First-principles data

We ran DFT (LDA) on 1L-GeS in the SnS-type phase (at -2% strain along the zigzag axis with the other axis held, in a form with the cell's two metals shifted opposite ways, on the polar form's lattice) (remark: not checked against measurements) and found that its energy relative to the polar form is 82.98 meV per 4-atom cell.